Simulation summary

Formula; Space group; Case; Functional; Lattice parameter a [Å]; Lattice constant b [Å]; c [Å]; Mean dopant-site bond length (CN = 2) [Å]; Atomic volume change ΔΩ/Ω0 [%]
AlB₂N₃; Imm2; S dopant on a N site (4-fold site), 1 in 15; PBE; 2.759; 8.439; 3.971; 1.879; 4.622